Computed values

reaction Si2Cl6* → 2 SiCl3* on Si-terminated CoSi2(111) precovered with 3.4 acac per nm², 1.49 nm² cell, acac: acetylacetonate by rev-vdW-DF2 (remark: the layer has a lower arrangement that the search missed; counts from the reactant's rearranged layer; the top may be too high, as its layer is in a higher form than the reactant's; the barrier may be too low, as DFT didn't follow the whole path) → transition-state Si–Si bond length for the bond being broken 4.19 Å, TS imaginary mode frequency with a frozen slab (absolute value) 30 1/cm, net Bader charge of the adsorbate at the transition state -1.23 e, change in forward activation energy on including zero-point energy -0.09 eV
Si2Cl6* → 2 SiCl3* over Si-terminated tetragonal MoSi2(112) bearing 4.8 I atoms/nm², 1.24 nm² cell by rev-vdW-DF2 (remark: the barrier may be too high, as the path starts above the reactants' lowest state; the surface itself rearranges; the layer rearranges into a higher form than its reference, and a lower one may exist) → transition-state Si–Si bond length for the bond being broken 2.85 Å, TS imaginary mode frequency with a frozen slab (absolute value) 73 1/cm, net Bader charge of the adsorbate at the transition state -0.81 e, change in forward activation energy on including zero-point energy -0.04 eV